Computed values

With r2SCAN+U, we obtain for monoclinic NaMn6(P3O10)(P2O7)2 in P2_1/m a K0 of 94 GPa.